First-principles data

formula & space group & method & result \\
\hline
PtRhSe2Cl2 & P21/m & rev-vdW-DF2 & exfoliation energy 17.4 meV/Å² \\
2H-niobium disulfide & - & r2SCAN+rVV10 & exfoliation energy 22.9 meV/Å²; exfoliation energy without the dispersion term 4.7 meV/Å² \\
PtTe2 & P-3m1 & r2SCAN+D4 & exfoliation energy 23.2 meV/Å² \\
Ba$_{2}$MnPt$_{2}$ & P-3m1 & r2SCAN+rVV10 & exfoliation energy 34.9 meV/Å²; exfoliation energy without the dispersion term 26.5 meV/Å² \\
Al$_{8}$Cr$_{3}$Te$_{16}$ & P-3m1 & r2SCAN+rVV10 & exfoliation energy 14.8 meV/Å² \\
1T-chromium ditelluride & P-3m1 & r2SCAN+rVV10 & exfoliation energy 27.5 meV/Å²; exfoliation energy without the dispersion term 11.4 meV/Å² \\
KSr2Cr4P4 & I4mm & r2SCAN+rVV10 & exfoliation energy 26.7 meV/Å²; exfoliation energy without the dispersion term 19.1 meV/Å² \\
4Hc-tantalum diselenide & - & r2SCAN+rVV10 & exfoliation energy 22.7 meV/Å² \\
Zr$_{3}$Te$_{7}$ & Pmmn & r2SCAN+rVV10 & exfoliation energy 25.4 meV/Å²; exfoliation energy without the dispersion term 6.8 meV/Å² \\
Cs12O3Te2 & P21/m & r2SCAN+rVV10 & exfoliation energy 12.3 meV/Å² \\
InGaS$_{3}$ & P31c & r2SCAN+rVV10 & exfoliation energy 17.3 meV/Å² \\
BC35N2 & Cm & r2SCAN+rVV10 & exfoliation energy 23.0 meV/Å²; exfoliation energy without the dispersion term 5.9 meV/Å² \\
Hf$_{2}$Te$_{3}$ & P3m1 & r2SCAN+D4 & exfoliation energy 20.9 meV/Å²; exfoliation energy without the dispersion term 8.8 meV/Å² \\
Si$_{2}$S$_{3}$ & R-3 & optB86b-vdW & exfoliation energy 19.1 meV/Å² \\
Cu$_{5}$CdSi$_{8}$O$_{20}$(OH)$_{4}$ & P-1 & r2SCAN+U+rVV10 & exfoliation energy 15.8 meV/Å² \\
Hf5Te2 & I4/mmm & r2SCAN+rVV10 & exfoliation energy 29.4 meV/Å²; exfoliation energy without the dispersion term 7.6 meV/Å² \\
SiNF & R3m & r2SCAN+rVV10 & exfoliation energy 24.5 meV/Å² \\
CoHPO$_{3}$·H$_{2}$O & Ama2 & r2SCAN+U+rVV10 & exfoliation energy 13.5 meV/Å² \\
SbTe & Pm & r2SCAN+rVV10 & exfoliation energy 25.4 meV/Å²; exfoliation energy without the dispersion term 9.3 meV/Å² \\
vanadium pentoxide (V$_{2}$O$_{5}$) & Pnma & r2SCAN+U+rVV10 & exfoliation energy 15.4 meV/Å²; exfoliation energy without the dispersion term 2.8 meV/Å² \\
α-VTeO4 & P21/c & r2SCAN+U+rVV10 & exfoliation energy 58.7 meV/Å² \\
Cu$_{2}$TiSi$_{4}$O$_{12}$ & C2/m & r2SCAN+U+rVV10 & exfoliation energy 15.2 meV/Å² \\
ZnNiP$_{2}$S$_{6}$ & P2$_{1}$ & r2SCAN+rVV10 & exfoliation energy 17.4 meV/Å² \\
TiVO$_{4}$ & Pmm2 & r2SCAN+rVV10 & exfoliation energy 25.9 meV/Å²; exfoliation energy without the dispersion term 7.4 meV/Å² \\
P$_{15}$S$_{2}$ & P2$_{1}$/c & r2SCAN+rVV10 & exfoliation energy 19.2 meV/Å² \\
Mn$_{2}$GeSi$_{4}$O$_{12}$ & P1 & r2SCAN+U+rVV10 & exfoliation energy 15.6 meV/Å² \\
Tl$_{2}$Pb$_{2}$O$_{3}$ & R-3m & vdW-DF3-opt2 & exfoliation energy 19.4 meV/Å²; depth of a free layer's highest filled level below the vacuum's 4.25 eV; net moment of a free layer 0 μB per nm²; calculated excess of a free layer's least direct gap over its band gap 0.00 eV; calculated excess of a free layer's band gap over the crystal's 0.16 eV \\
GeSi$_{4}$As & R-3m & r2SCAN+rVV10 & exfoliation energy 43.2 meV/Å²; exfoliation energy without the dispersion term 22.1 meV/Å² \\
Mg$_{10}$(CN$_{2}$)$_{9}$Cl$_{2}$ & P-3m1 & r2SCAN+rVV10 & exfoliation energy 15.2 meV/Å² \\
K$_{2}$Hg & P6$_{3}$/mmc & r2SCAN+rVV10 & exfoliation energy 23.0 meV/Å²; exfoliation energy without the dispersion term 19.6 meV/Å² \\
HgCo3Si4O11Cl2 & Cm & r2SCAN+U+rVV10 & exfoliation energy 13.1 meV/Å² \\
GdSeI & Pmmn & r2SCAN+rVV10 & exfoliation energy 12.2 meV/Å² \\